First-principles data

PBEsol on HSE06 geometries predicts that the point defect Y_In in bixbyite indium(III) oxide (charge +1, spin 1/2, on the In site with 6 O at a mean 2.19 Å, about C2 symmetry, nucleus: In with 6 O at 2.12 to 2.23 Å, 4.96 Å from the atom with the most spin, mean of 2 alike) (remark: the isotropic part lacks core polarization) has an A_iso(¹¹⁵In) of -16.7 MHz and an anisotropic ¹¹⁵In hyperfine interaction constant b (A∥ = a + 2b) of 0.69 MHz.
PBEsol on HSE06 geometries predicts that F_O-N_O in IGZO (space group P2/m) (Ga and Zn ordered in rows, charge +1, spin 1/2, on the O site with 2 Ga and 2 Zn at a mean 2.03 Å and the O site with 3 In and 1 Zn at a mean 2.12 Å, about Cs symmetry, nucleus: In with 5 O at 2.10 to 2.20 Å and 1 F at 2.30 Å, 3.3 Å from the atom with the most spin) (remark: the isotropic part lacks core polarization) has an A_iso(¹¹⁵In) of -21.2 MHz and an anisotropic ¹¹⁵In hyperfine interaction constant b (A∥ = a + 2b) of 0.28 MHz.